Simulation summary

We ran r2SCAN meta-GGA on In3Ga3As2P4 (Pmm2) and found that its average electron effective mass is 0.08 m₀.
We ran r2SCAN meta-GGA on rhombohedral Ni2PdCo (R3m) (+2.4% biaxial strain in the (0001) plane, other dimensions held) and found that its magnetic moment is 0.94 μ_B/atom.
When orthorhombic PtRhHf (Imm2) (on the lattice of TaRhPt) is calculated with r2SCAN meta-GGA, the mean nearest-neighbour distance is 2.750 Å and the ⟨d_NN⟩ (Hf site, 12-fold coordination) is 2.795 Å.
When triclinic As5P3 (P1) is calculated with HSE06+D3(BJ), the theoretical band gap E_g is 0.32 eV.